formula; space group; case; experiment; functional; remark; result
SrY2Te4; C2/m; -; -; DFT (r2SCAN); -; "calculated smallest direct band-gap energy E_g,dir 1.63 eV; bandgap calculated with spin–orbit coupling (SOC) 1.17 eV"
CuSn2O3; P-1; -; -; r2SCAN+rVV10; -; ΔE_f -1.41 eV/atom
ZnMn2SiS5; C222_1; -; -; r2SCAN+rVV10; -; ΔE_f -0.95 eV/atom
LiScO2 (lithium scandate); I4_1/amd; -; -; hybrid DFT (HSE06); -; magnetic moment 0.00 μB/atom
ScGaO2; P2_1/c; -; -; DFT (r2SCAN); -; ΔE_f -2.78 eV/atom
Au2Al3Si5; P2/c; -; -; DFT (r2SCAN); -; "mass density 5.28 g cm⁻³; energy above the convex hull of competing phases 73 meV atom⁻¹; cohesive energy (E_coh) 4.25 eV/atom; electronic density of states at the Fermi level N(E_F) 0.16 per eV per atom"
Li31Mg8Mn7N28; P1; -; -; r2SCANh; the magnetic order is undecided; magnetic moment 0.16 μB/atom
SrCoSb2S5; P21/c; -; -; DFT (r2SCAN); -; cell volume per atom 25.9 A^3/atom
ZnMnO2; P3m1; -; -; r2SCAN+U; -; ΔE_f -1.82 eV/atom
PtTi3O8; Pmmm; -; -; hybrid DFT (HSE06); -; calculated band-gap energy 1.66 eV
TlPb3O3F; Pm; -; -; r2SCAN+rVV10; -; magnetic moment 0.00 μB/atom
tetragonal BaC2; I4/mmm; -; formation enthalpy = -18 kcal/mol (298 K); r2SCAN+rVV10; -; ΔE_f -0.08 eV/atom
CuHgO2; I4_1/a; -; -; DFT (r2SCAN); -; "modulus of rigidity 32 GPa; modulus of elasticity in tension 85 GPa"
HfRu5Cu2; I4/mmm; -; -; DFT (r2SCAN); -; magnetic moment 0.55 μB/atom
Ba2Sr2MnFeTaWO12; P-4; (120) surface; -; DFT (r2SCAN); -; specific surface energy 1.12 J m⁻²
Bi14Mo5O36; C2; -; -; r2SCAN+rVV10; -; magnetic moment 0.00 μB/atom
ZrReSi; P4/nmm; (001) surface; -; DFT (r2SCAN); -; electron work function 3.21 eV
Sb3Te5; Cm; -; -; r2SCAN+rVV10; -; magnetic moment 0.00 μB/atom
ZrSiSe4; P2_1/c; -; -; r2SCAN+rVV10; -; cell volume per atom 26.1 A^3/atom
FeCN3H6Se2; P-1; -; -; r2SCAN+rVV10; -; cell volume per atom 12.7 A^3/atom
GdGaO2; Pmc2_1; -; -; DFT (r2SCAN); the magnetic order is undecided; "highest magnetic moment on any atom 6.86 μB; magnetic polarization J 0.45 T; Fermi-level spin polarization magnitude 1 %; energy gain of the FM state over the most stable alternative spin configuration -3 meV per magnetic atom"
FeScO3; P6_3/mmc; -; -; r2SCAN+U; -; cell volume per atom 11.3 A^3/atom
SrCrTiO6; P-1; -; -; DFT (r2SCAN); -; ΔE_f -2.71 eV/atom
CaBiFeB2O7; Cmm2; -; -; DFT (r2SCAN); -; "mass density 5.44 g cm⁻³; cohesive energy (E_coh) 5.74 eV/atom"